amorphous indium-zinc oxide (1:1 In:Zn), In atom (bonded to 5 O and 1 H; to 6 O without the defect; 2.24 Å from the defect) at an O vacancy holding two H (charge +2; as one H on metal and a hydroxyl; the missing O was bonded to 3 In and 1 Zn; nearest metals Zn at 1.9 Å, In at 2.2 Å, In at 2.2 Å, In at 2.7 Å and Zn at 3.3 Å) | HSE06 on r2SCAN geometries (remark: such values missed their lab check, which had only other elements; a learned potential made the glass; the structure isn't a minimum in HSE06) | ¹¹⁵In nuclear quadrupole coupling constant (C_Q): -174 MHz
In-Ga-Zn oxide (amorphous, 3:1:1 metal atomic ratio), In atom (bonded to 5 O at 2.09 to 2.22 Å), no defects, quench #1 | r2SCAN with semicore states (remark: such values missed their lab check, which had only other elements; a learned potential made the glass) | ¹¹⁵In nuclear quadrupole coupling constant (C_Q): 135 MHz
a-InGaZnO<sub>4</sub> model prepared by cooling at 3 K/ps, In atom (bonded to 5 O; to 6 O without the defect; 3.10 Å from the defect) at interstitial H (charge +1; as a hydroxyl; nearest metals Ga at 2.3 Å, Ga at 2.6 Å, In at 2.8 Å, In at 3.1 Å and In at 3.1 Å) | r²SCAN (remark: such values missed their lab check, which had only other elements; a learned potential made the glass) | ¹¹⁵In nuclear quadrupole coupling constant (C_Q): -218 MHz | EFG asymmetry parameter η: 0.46
amorphous indium-gallium oxide (1:1 In:Ga), In atom (bonded to 4 O; to 5 O without the defect; 3.55 Å from the defect) at an O vacancy holding two H (charge +2; as one H on metal and a hydroxyl; the missing O was bonded to 1 In and 2 Ga; nearest metals Ga at 1.8 Å, Ga at 1.9 Å, In at 2.4 Å, Ga at 3.4 Å and In at 3.8 Å) | HSE06 on r2SCAN geometries (remark: such values missed their lab check, which had only other elements; a learned potential made the glass; the sign means little, as η is near 1) | ¹¹⁵In nuclear quadrupole coupling constant (C_Q): -302 MHz
In-Ga-Zn oxide (amorphous, 2:1:3 metal atomic ratio), In atom (bonded to 6 O at 2.10 to 2.44 Å), no defects, quench #1 | LAK on r2SCAN geometries (remark: such values missed their lab check, which had only other elements; a learned potential made the glass) | ¹¹⁵In nuclear quadrupole coupling constant (C_Q): 356 MHz
In-Ga-Zn oxide (amorphous, 2:1:2 metal atomic ratio), In atom (bonded to 5 O at 2.07 to 2.51 Å), no defects, quench #3 | r²SCAN (remark: such values missed their lab check, which had only other elements; a learned potential made the glass; the sign means little, as η is near 1) | ¹¹⁵In nuclear quadrupole coupling constant (C_Q): -219 MHz | EFG asymmetry parameter η: 0.92
In-Ga-Zn oxide (amorphous, 2:1:1 metal atomic ratio), In atom (with a share of the trapped electrons; neighbours O at 2.11, 2.22, 2.23 and 2.42 Å; nearest metal Zn at 2.56 Å; 2.94 Å from the defect) at an O vacancy holding one H (charge -1; as H on metal; the missing O was bonded to 2 In and 2 Zn; nearest metals Zn at 1.5 Å, Zn at 2.1 Å, In at 2.5 Å, In at 2.5 Å and In at 2.9 Å) | r²SCAN (remark: such values missed their lab check, which had only other elements; a learned potential made the glass; it may ionize in a larger cell; metals trap two of the electrons, and in HSE06 such forms are almost never as stable as charge +1; includes a lasting rearrangement of the glass) | ¹¹⁵In nuclear quadrupole coupling constant (C_Q): 375 MHz | EFG asymmetry parameter η: 0.56
In<sub>2</sub>O<sub>3</sub> in the amorphous phase, In atom (bonded to 6 O at 2.19 to 2.32 Å), no defects, quench #4 | HSE06 on r2SCAN geometries (remark: such values missed their lab check, which had only other elements; a learned potential made the glass) | ¹¹⁵In nuclear quadrupole coupling constant (C_Q): 102 MHz